Calculated properties

Formula; Symmetry; System; Theory; Result
Hf2ZrGeO8; C2/m, No. 12; -; SevenNet-l3i5 (machine-learned potential); formation energy -2.95 eV/atom
Mn3PtPdNi7; Pmmm, No. 47; at 3 GPa; DFT-PBEsol; "density of states N(E) averaged over approximately EF ± 0.4 eV 1.089 states/eV per atom; spin polarisation near the Fermi level 7.63 %; maximum site-projected spin moment 3.176 μB"
HfPdAu; I4mm, No. 107; -; DFT-PBEsol; K0 182 GPa
Co4Rh; I4/m, No. 87; at 8 GPa; PET-OMat-S (machine-learned potential); volume per atom 10.6 Å³/atom